DFT results

[r²SCAN] intermetallic YPt3Zn2 (P6_3/mmc): interband imaginary permittivity ε″ at 0.5 eV = 79, interband imaginary permittivity ε″ at 0.75 eV = 54, interband imaginary permittivity ε″ at 1 eV = 43, interband imaginary permittivity ε″ at 1.25 eV = 27, interband imaginary permittivity ε″ at 1.5 eV = 19, interband imaginary permittivity ε″ at 2 eV = 10
[r²SCAN] intermetallic Mg15Bi (P-6m2): interband imaginary permittivity ε″ at 0.5 eV = 159, interband imaginary permittivity ε″ at 0.75 eV = 111, interband imaginary permittivity ε″ at 1 eV = 81, interband imaginary permittivity ε″ at 1.25 eV = 47, interband imaginary permittivity ε″ at 1.5 eV = 30, interband imaginary permittivity ε″ at 2 eV = 14
[r²SCAN] intermetallic Sc2ZrZn3 (P4/mmm): interband imaginary permittivity ε″ at 0.5 eV = 38, interband imaginary permittivity ε″ at 0.75 eV = 19, interband imaginary permittivity ε″ at 1 eV = 16, interband imaginary permittivity ε″ at 1.25 eV = 21, interband imaginary permittivity ε″ at 1.5 eV = 24, interband imaginary permittivity ε″ at 2 eV = 20
[r²SCAN] SrCaAuSi3 (Fmmm): interband imaginary permittivity ε″ at 3 eV = 13, interband imaginary permittivity ε″ at 5 eV = 6.8